revTPSS gives orthorhombic In$_{3}$P$_{2}$As (Imm2, No. 44) a conduction-band effective mass of 0.03 m_0. DFT (PBEsol) predicts that cubic LaBi$_{3}$Al$_{4}$O$_{12}$ (Im-3m, No. 229) (remark: doubtful) has a conduction-band effective mass of 0.30 m_0. r2SCAN+rVV10 gives monoclinic ordered W$_{0.25}$Mo$_{0.75}$S$_{1.25}$Se$_{0.75}$ (Pm, No. 6) (remark: doubtful) a conduction-band effective mass of 0.68 m_0. DFT (PBEsol) predicts that tetragonal titania (TiO$_{2}$) (P4$_{2}$/nmc, No. 137) has a conduction-band effective mass of 0.69 m_0. Experiment gives TiO2 (anatase, I41/amd) an electron mass of 1 m_e (smallest effective mass, slightly oxygen-deficient). PBE+D3(BJ) predicts that a sheet of γ-indium monoselenide (1 layer) has a conduction-band effective mass of 0.18 m_0. TPSS gives orthorhombic ordered InTe$_{0.5}$Se$_{0.5}$ (Pmn2$_{1}$, No. 31) a conduction-band effective mass of 0.20 m_0. DFT (PBEsol) gives monoclinic Mg$_{3}$ZnHg$_{2}$O$_{6}$ (C2, No. 5) a conduction-band effective mass of 0.13 m_0. DFT (PBEsol) predicts that a sheet of PtSTe has a conduction-band effective mass of 0.95 m_0.